| Compound | Space group | Case | Theory | Remark | Result |
|---|---|---|---|---|---|
| bare Cu(111) versus amorphous HfO2 with 6.7 OH per nm² | - | initial uptake of MoO2Cl2 after the inhibitor butylphosphonic acid (100 Pa; a full layer wherever it stays), precursor at 10 Pa | transition-state theory on optB88-vdW//r2SCAN+rVV10 (no better than guessing on published processes) | r2SCAN+rVV10 missed its lab check on sticking probabilities; first steps on ideal surfaces, not a film's selectivity; one patch of a glass that a learned potential made; this approach missed its lab check on selectivity; uptake on Cu(111) is rough; uptake on HfO2 is rough | log10[uptake rate on Cu(111) / uptake rate on HfO2] at 250 °C -11.1 |
| an adlayer of Al(CH3) on Al/Co-terminated CoAl(110) | - | 0.91 nm² cell | rev-vdW-DF2 | not checked against measurements; a forced packing, past saturation | ΔE_f per adsorbate at 9.9 nm^-2 vs. Al(s), CH4(g), H2(g), mean -0.39 eV |
| reaction intermediate (AlF3 + SiH2 → Al(SiH2F)F2, insertion, gas phase) | - | singlet, with both the old and the new bonds | PW6B95-D3(BJ)//ωB97X-D3(BJ) | not checked against measurements | relative enthalpy ΔH at 298 K (isolated reactants taken as zero) -143.0 kJ/mol |
| baddeleyite (zirconium oxide) | - | native oxygen interstitial (O_i), charge -1, spin 1/2, about C1 symmetry, nucleus: Zr with 7 O at 2.06 to 2.29 Å, 3.19 Å from the atom with the most spin | PBEsol on HSE06 geometries | this charge is never the stable one; the isotropic part is numerically unsure by about 3 MHz; the isotropic part lacks core polarization | isotropic hyperfine parameter a for zirconium-91 5.54 MHz |
| hexagonal ScCd3 | #194 | r2SCAN structure | DFT (PBEsol) | - | specific Sharvin conductance, (0001) plane 0.543 ×10¹⁵ S/m²; specific Sharvin conductance, (10-10) plane 0.514 ×10¹⁵ S/m²; specific Sharvin conductance, (11-20) plane 0.524 ×10¹⁵ S/m²; specific Sharvin conductance, (10-11) plane 0.544 ×10¹⁵ S/m² |
| the gas-phase dissociation PbOCl2⁺ → PbOCl + Cl⁺ | - | - | ωB97M-V//ωB97X-D3(BJ) | not checked against measurements | energy of dissociation at 0 K 4.71 eV |
| surface reaction cyclo[CH2CH2CH2CH2CH](ads) → cyclo[CH2CH2CH2CHCH](ads) + H(ads) on Ni(111) | - | - | rev-vdW-DF2 | not checked against measurements | reaction energy relative to isolated adsorbed species, without coadsorbate interactions -0.49 eV |
| Si0.5Ge0.5(100)-(2×1), with one F on each dimer atom | - | etch step (*Si)2GeF2 → the surface without it + GeF2(g) (GeF2 leaving; once the site has reacted with 1 F2), at a site where one Ge atom starts bonded to F at 1.72, F at 1.77, Si at 2.39, Si at 2.40 Å, 1.22 nm² cell | transition-state theory on rev-vdW-DF2//r2SCAN+rVV10 | r2SCAN+rVV10 missed its lab check on barriers; one random arrangement of the alloy; the products lie above the transition state | log10 of the rate constant for crossing the barrier (in s⁻¹) at 25 °C -15.4; log10 of the rate constant for crossing the barrier (in s⁻¹) at 250 °C -2.9; log10 of the rate constant for crossing the barrier (in s⁻¹) at 600 °C 3.8 |
| a-HfO2 slab with 6.7 surface OH per nm² | - | reaction O-H* + InMe3 → O-InMe2* + CH4 (InMe3 = trimethylindium), 1.19 nm² cell | ωB97M-V//r2SCAN+rVV10 | r2SCAN+rVV10 missed its lab check on barriers; one patch of a glass that a learned potential made | E_TS − E_IS, with the adsorbed state as initial state (IS) 0.67 eV; apparent barrier (transition state vs. separated reactants) -0.59 eV |
| SrTiO3 (perovskite) | - | (111) film clamped to the lattice of SrMoO3, space group P1, pseudocubic axes a ≤ b ≤ c | DFT (LDA) | not checked against measurements; functionals give different space groups; the cell is polar, so this may be a frozen ferroelectric's response; omits the quantum motion that keeps real SrTiO3 non-polar | ionic polarisation (point-charge model, formal valences) 12.3 μC cm⁻² |
| amorphous InGaZnO4 (cooled at 270 K/ps) | - | In atom (bonded to 6 O; 2.25 Å from the defect) at an O vacancy (charge 0; the missing O was bonded to 1 In, 1 Ga and 2 Zn; nearest metals Ga at 1.5 Å, Zn at 1.8 Å, In at 2.3 Å, Zn at 2.6 Å and Ga at 3.4 Å) | DFT (r2SCAN) | not checked against measurements; a learned potential made the glass; the structure isn't a minimum in HSE06; includes a lasting rearrangement of the glass; with the core hole its sign may differ | In 1s binding energy shift in the initial-state approximation, relative to the In mean in the pristine film 0.15 eV; In 1s binding energy shift without final-state effects, relative to the same atom in the absence of the defect 0.21 eV |
| low-cristobalite SiO2(101) with 4.9 single silanol groups per square nanometre | - | reaction O-H* + Si2Cl6 → O-Si(SiCl3)Cl2* + HCl (first ligand exchange; SiCl3 = trichlorosilyl), 1.63 nm² cell | r2SCAN+rVV10 | - | Si-O internuclear distance across the new bond in the optimized product structure 1.60 angstrom |
| amorphous ternary oxide containing indium and zinc in a mole ratio of 1 to 2 | - | O atom (bonded to 1 In and 3 Zn; 2.62 Å from the defect) at an O vacancy holding one H (charge +1; as H on metal; the missing O was bonded to 1 In and 3 Zn; nearest metals Zn at 1.6 Å, Zn at 2.3 Å, In at 2.3 Å, Zn at 2.9 Å and Zn at 3.6 Å) | HSE06 on r2SCAN geometries | such values missed their lab check; a learned potential made the glass; includes a lasting rearrangement of the glass | C_Q(¹⁷O) 1.28 MHz |
| cubic aluminum | #225 | in tension along [210], other stresses relaxed | DFT (r2SCAN) | - | volume change at 15% tensile strain 5.6 %; volume change at 17.5% tensile strain 6.0 % |
| HfO2/SiO2 on Si0.5Ge0.5(001) strained to Si | - | Si atom (bonded to 4 O at 1.60 to 1.68 Å; 2.6 Å into the amorphous SiO2 from the SiO2/HfO2 interface nearest the channel's lower face) in a stack | r2SCAN ΔSCF on HSE06 geometries | atoms' shifts narrowly missed their lab check; one small model of the interface; the alloy is an ordered stand-in; the frozen core made Si's shifts 12% too large in test molecules; includes this model's interface dipole | ΔBE(Si 2p) vs. the Si0.5Ge0.5 interior mean 4.66 eV |
| substitutional Y_Zr defect at the (010) 180° domain wall of Pca2_1 ZrO2 | - | with the tetragonal pattern kept and the polar layers in register, charge -1, defect at (0, 0, 0) of the non-polar parent's cell, one defect per 54 Å² of wall, wall moving with oxygen staying in its cation tetrahedron | LDA on r2SCAN+rVV10 geometries | not checked against measurements | intrinsic domain-wall motion barrier (no defect) for the same wall area 0.174 eV |